First-principles data

When heavily lead-doped AlN (P63mc, 2.78% of the aluminum replaced, 1.3×10²¹ dopant atoms/cm³) (periodic array of neutral dopants, at the undoped r2SCAN lattice, no spin-orbit coupling) is calculated with r²SCAN (remark: not checked against measurements), the theoretical mean energy of the minority-spin Pb s level in the gap (above the valence band edge) is 3.46 eV, the theoretical bottom of the minority-spin Pb s level in the gap (above the valence band edge) is 3.27 eV, the theoretical top of the minority-spin Pb s level in the gap (above the valence band edge) is 3.56 eV, the filling of the minority-spin Pb s level in the gap is 0.0 % and the share on Pb of the minority-spin Pb s level in the gap is 34 %.